Simulation summary

Formula	Symmetry	Case	Theory	Remark	Result
alpha-Si3N4	-	boron atom occupying a silicon lattice site (site 2 of 2), sublattice concentration 1/12	DFT-PBEsol	doubtful	net spin magnetic moment per cell 0.476 μ_B; highest spin magnetic moment among all atomic sites 0.059 μ_B
cubic Ga4SbP3	P-43m	selenium atom occupying a phosphorus lattice site, sublattice concentration 1/12	PBE+D3	doubtful	net spin magnetic moment per cell 0.000 μ_B; highest spin magnetic moment among all atomic sites 0.000 μ_B
Al4BAs5	Cm	Ti substituting for Al (site 3 of 4), 1 in 12	DFT (r2SCAN)	doubtful: the moment doesn't fit the electron count, so bands are partly filled on this k-mesh	net spin magnetic moment per cell 0.876 μ_B; highest spin magnetic moment among all atomic sites 0.748 μ_B
scheelite-type HfGeO4	-	gallium atom occupying a germanium lattice site, sublattice concentration 1/4	DFT-PBEsol	-	net spin magnetic moment per cell 1 μ_B; highest spin magnetic moment among all atomic sites 0.096 μ_B
BIBO (BiB3O6)	-	tin atom occupying a boron lattice site (3-fold site), sublattice concentration 1/12	DFT-PBE	-	net spin magnetic moment per cell 1 μ_B; highest spin magnetic moment among all atomic sites 0.622 μ_B
tetragonal Al2AsP	P-4m2	neutral aluminum-on-arsenic antisite defect, 32-atom supercell	rSCAN	-	net spin magnetic moment per cell 2 μ_B; highest spin magnetic moment among all atomic sites 0.182 μ_B
trigonal Sc2InAlN4	P3m1	neutral vacant nitrogen site (next to 1 Al and 3 Sc), 32-atom supercell	DFT-PBEsol	doubtful	net spin magnetic moment per cell 0.333 μ_B; highest spin magnetic moment among all atomic sites 0.047 μ_B
monoclinic HfSn3O8	C2/m	nitrogen atom occupying an oxygen lattice site (site 3 of 3), sublattice concentration 1/16	mBJ	-	net spin magnetic moment per cell 1 μ_B; highest spin magnetic moment among all atomic sites 0.636 μ_B
trigonal WMoTe4	P-3m1	bismuth atom occupying a tellurium lattice site (site 3 of 4), sublattice concentration 1/24	DFT (LDA)	doubtful	net spin magnetic moment per cell 0.002 μ_B; highest spin magnetic moment among all atomic sites 0.000 μ_B
trigonal Al5GaN6	P31m	carbon atom occupying a nitrogen lattice site (site 2 of 3), with 16.7% carbon	DFT-PBE	-	net spin magnetic moment per cell 1 μ_B; highest spin magnetic moment among all atomic sites 0.267 μ_B
ScInO3	R3c	Zn substituting for In, 1 in 8	LAK	-	net spin magnetic moment per cell 1 μ_B; highest spin magnetic moment among all atomic sites 0.109 μ_B
Ba2CoO4	Pnma	Pt substituting for Co, 1 in 4	r²SCAN+rVV10	not the ground state; doubtful: the moment doesn't fit the electron count, so bands are partly filled on this k-mesh	net spin magnetic moment per cell 15.5 μ_B; highest spin magnetic moment among all atomic sites 2.908 μ_B
monoclinic B3N2P	Cm	oxygen atom occupying a nitrogen lattice site (site 1 of 4), sublattice concentration 1/12	DFT (LDA)	-	net spin magnetic moment per cell 1 μ_B; highest spin magnetic moment among all atomic sites 0.701 μ_B
cubic Cs2LiIrC6N6	Fm-3m	neutral nitrogen-on-carbon antisite defect, 32-atom supercell	hybrid DFT (HSE06)	-	net spin magnetic moment per cell 1 μ_B; highest spin magnetic moment among all atomic sites 0.339 μ_B
orthorhombic In3GaP4	Amm2	iron atom occupying a gallium lattice site, sublattice concentration 1/4	DFT-PBEsol	doubtful: the moment doesn't fit the electron count, so bands are partly filled on this k-mesh	net spin magnetic moment per cell 4.182 μ_B; highest spin magnetic moment among all atomic sites 2.885 μ_B
InAl3N4	Cm	neutral N vacancy (site 1 of 4), 32-atom cell	DFT-PBEsol	doubtful: the moment doesn't fit the electron count, so bands are partly filled on this k-mesh	net spin magnetic moment per cell 0.526 μ_B; highest spin magnetic moment among all atomic sites 0.016 μ_B
trigonal Mo2SeTe3	P3m1	neutral vacant tellurium site (site 2 of 6), 36-atom supercell	DFT (LDA)	-	net spin magnetic moment per cell 2 μ_B; highest spin magnetic moment among all atomic sites 0.726 μ_B
cubic Na6CdCl8	Fm-3m	neutral sodium self-interstitial, 30-atom supercell	DFT-PBE	doubtful	net spin magnetic moment per cell 0.112 μ_B; highest spin magnetic moment among all atomic sites 0.039 μ_B
L11 NiCu	-	neutral interstitial boron atom, 32-atom supercell	DFT-PBEsol	doubtful	net spin magnetic moment per cell 1.006 μ_B
NaCl-type CsI	-	neutral vacant cesium site, 32-atom supercell	PBEsol+D3(BJ)	doubtful: the moment doesn't fit the electron count, so bands are partly filled on this k-mesh	net spin magnetic moment per cell 0.838 μ_B; highest spin magnetic moment among all atomic sites 0.054 μ_B
rhombohedral GaAlN2	R3m	neutral vacant nitrogen site (next to 3 Al and 1 Ga), 28-atom supercell	LAK	-	net spin magnetic moment per cell 1 μ_B; highest spin magnetic moment among all atomic sites 0.221 μ_B
monoclinic SnSiO4	P21	phosphorus atom occupying an oxygen lattice site (site 7 of 8), sublattice concentration 1/16	DFT-PBE	-	net spin magnetic moment per cell 1 μ_B; highest spin magnetic moment among all atomic sites 0.373 μ_B
tetragonal BeZnO2	I-42d	copper atom occupying a beryllium lattice site, sublattice concentration 1/8	DFT-PBE	-	net spin magnetic moment per cell 1 μ_B; highest spin magnetic moment among all atomic sites 0.558 μ_B
perovskite RbMnF3	Pm-3m	neutral H interstitial, 30-atom cell	rSCAN	-	net spin magnetic moment per cell 1 μ_B; highest spin magnetic moment among all atomic sites 4.084 μ_B